DFT results

We ran PBEsol on AsMgPPb (I2₁2₁2₁) and found that its heat of formation is -0.09 eV atom⁻¹.

When NiCuSb2 (P-3m1) is calculated with LDA, the heat of formation is -0.17 eV atom⁻¹.

We ran PBEsol on Li₃Ni (P4/mmm) and found that its heat of formation is 0.09 eV atom⁻¹.

We ran r2SCAN-L on LiSb₃Si₂ (Imm2) and found that its heat of formation is 0.01 eV atom⁻¹.

We ran MACE-MPA-0 (machine-learned potential) on Ge₄NiPd₂ (R3̄m) and found that its heat of formation is -0.26 eV atom⁻¹.

We ran r²SCAN on K3Ta2AsO9 (P-3m1) and found that its heat of formation is -2.43 eV atom⁻¹.

When HfIr₂Mg (Fm3̄m) is calculated with AM05, the heat of formation is -0.78 eV atom⁻¹.

When BaPtSi₂Sn (I4mm) is calculated with SevenNet-0 (machine-learned potential), the heat of formation is -0.61 eV atom⁻¹.